## monoclinic Ga₂NAs (Cm), neutral As vacancy (site 1 of 4), 32-atom supercell, elemental reference states
MACE-MPA-0 (machine-learned potential) results
formation energy: 1.31 eV

## trigonal AuCu₃Sn₄ (P3̄m1), (101̄0) face, slab thickness = 7.4 Å
PBE results
electronic DOS in a window of about ±0.2 eV centered on the Fermi energy: 0.554 states/eV per atom

## Sc2TaNbO8 (Immm), (001) surface, 6.8 Å film
PBEsol results
ionization potential (IP): 7.08 eV

## monoclinic Hf₉Si₉C₁₆P₂ (Cm), middle dopant pair
PBEsol results
calculated occupied-unoccupied gap: 0.000 eV

## Cr2CN (P-3m1), (0001) surface, 8.1 Å film
PBE results
electronic DOS in a window of about ±0.2 eV centered on the Fermi energy: 0.686 states/eV per atom
largest on-site spin moment: 0.000 Bohr magnetons

## PbTe (lead telluride), (010) thin film, approx. thickness 8 Å, S instead of the outermost Te
PBEsol results
mean NN distance: 2.937 angstrom
vertical distance between the top and bottom atoms: 5.204 angstrom
distance from a substituent to the closest unsubstituted atom of the slab: 2.895 angstrom

## cubic NiAsSe (P2₁3), (001) face, slab thickness = 8.8 Å
PBE results
vacuum work function: 4.80 eV

## Na2PtH6 (Fm-3m), (110) surface, 5.1 Å film
HSE06@PBE results
calculated minimum direct energy gap: 5.268 eV

## monoclinic NiSePS₂ (C2), nanosheet, thickness 1 layer
PBE+D3(BJ) results
magnetization M: 0.38 μB/atom

## Al2CS (R3m), (11-20) surface, 3.5 Å film
PBE results
EA: 3.03 eV

## Ba8Bi2AsP (Amm2)
r2SCAN+D3(BJ) results
electronic DOS in a window of about ±0.4 eV centered on the Fermi energy: 0.534 states/eV per atom

## BaSrZrPbO6 (F-43m)
PBEsol results
calculated electronic band gap: 2.45 eV

## tetragonal ordered Rb₀.₅K₀.₅Cl (P4/mmm)
PBE results
E_f: -1.99 eV per atom

## MgTe (magnesium telluride), (110) thin film, approx. thickness 12 Å, S instead of the outermost Te
PBEsol results
ionization potential (IP): 4.35 eV

## tetragonal ordered In₀.₂Ga₀.₈As (I4̄), (100) face, slab thickness = 18.2 Å
PBEsol results
specific surface energy: 0.94 J/m²

## monoclinic SnPtSe₄ (C2/m)
PBE+D3(BJ) results
V/N: 22.9 Å3/atom